DFT results

formula & space group & functional & result \\
\hline
KSnAsS$_5$ & Pbam, no. 55 & r²SCAN+rVV10 & elastic constant (C44) 6.2 GPa; elastic constant (C55) 2.5 GPa; elastic constant (C66) 16.9 GPa \\
La$_3$Ir$_4$Si$_4$ & Immm, no. 71 & r²SCAN & absorption of a small sphere in water (400 to 700 nm) 15 μm²/μm³; absorption of a small sphere in water (700 to 1350 nm) 5.8 μm²/μm³ \\